Calculated properties

At the anisotropic Eliashberg theory in PBEsol level, GeRhZr in P-62m shows a superconducting temperature by anisotropic Eliashberg theory of 6.0 K.

According to anisotropic Eliashberg theory in PBEsol, Hf2Cu in I4/mcm has a superconducting temperature by anisotropic Eliashberg theory of 8.2 K.